- ordered W₀.₈Mo₀.₂C (space group #38): vdW-DF2 N(E) within ~0.2 eV of EF 0.170 states/eV per atom